Simulation summary

SCAN gives Hf3MoSi4 (Pm, No. 6) a net magnetic moment of 0.10 μB per atom.
DFT (PBEsol) gives Na2CoAlO4 (C2/m, No. 12) (-2.4% uniaxial strain along [001], other dimensions held) an energy relative to the unstrained cell of 6.071 meV/atom and a uniaxial stress, positive in tension of -8.384 GPa.
DFT (PBE) gives Cr4SiSb2 (I4/mcm) a volume of 15.7 Å³ per atom.
DFT (PBE) gives TaInS2 (P-6m2, No. 187) a density of states within about 0.2 eV of the Fermi level of 0.368 states/eV per atom and a mean Fermi velocity of 5.151 10⁵ m/s.
DFT (PBE) predicts that CoCu (I41/amd, No. 141) has a Drude plasma energy (along c) of 6.001 eV, a resistivity times mean free path, ρλ (mean over directions) of 8.020 10⁻¹⁶ Ω m², a resistivity times mean free path, ρλ (in the basal plane) of 7.601 10⁻¹⁶ Ω m² and a resistivity times mean free path, ρλ (along c) of 9.016 10⁻¹⁶ Ω m².
HSE06 hybrid DFT predicts that Li2FeCoO4 (I-4m2, No. 119) has a largest spin moment on one atom of 3.940 μB.
rev-vdW-DF2 predicts that CrBr2 (P-1) has a lattice constant a of 3.584 Å, a lattice constant b of 3.937 Å, a lattice constant c of 6.213 Å, a density of 4.485 g/cm³ and a mean distance to the nearest neighbour of 2.520 Å. As measured, CrBr2 (monoclinic, C2/m) has a density of 4.356 g/cm³ (directly observed density).
GLLB-SC predicts that Li8SiGeO8 (Amm2) (+0.8% uniaxial strain along [010]) has a mean electron effective mass of 0.72 electron masses.
DFT (PBE) gives ordered ZnS0.5Se0.25Te0.25 (P1, No. 1) (P1 order with 58% unlike pairs) a volume of 23.2 Å³ per atom.
DFT (PBEsol) predicts that Zn2HfGeO6 (R3, No. 146) has a density of 7.533 g/cm³, a mean distance to the nearest neighbour of 1.940 Å, a lattice constant a of 5.145 Å, a lattice constant c of 13.79 Å and a mean distance from the Ge site to its 6 nearest neighbours of 1.915 Å.
DFT (PBE) gives V2MnCoAs2 (R3m, No. 160) (-4.5% biaxial strain in the (11-20) plane, other dimensions held) (remark: without LO-TO splitting) a highest zone-center phonon frequency of 381 cm⁻¹.
optB86b-vdW gives CoNiSn8 (C222, No. 21) a formation energy of -0.13 eV per atom.